DFT results

We ran GGA-PBEsol on ordered Ba0.5Sr0.5Cl2 (P4/mmm, no. 123) and found that its static dielectric constant is 7.8.
We ran PBEsol+DMFT on BaCaMn4P4 (Pm) and found that its long-time d-shell moment in the paramagnet (maximum over sites) is 1.885 μ_B, its largest instantaneous d-shell moment m_inst is 2.625 μ_B and its quasiparticle mass enhancement 1/Z is 3.184.
We ran GGA-PBEsol on CuCoSnTe4 (Imma) and found that its volume per atom is 25.2 Å^3/atom.
We ran SevenNet-0 (machine-learned potential) on Hf2ZrTiSi4 (hafnium zirconium titanium silicide) (Pm, no. 6) and found that its lowest optical-branch frequency at the BZ center (negative for an imaginary mode) is 88.81 cm⁻¹.